Calculated properties

crystal, space group, theory, DOS within ~0.2 eV of E_F [states/eV per atom]
La2Rh6BC, Fm-3m, MS1, 0.544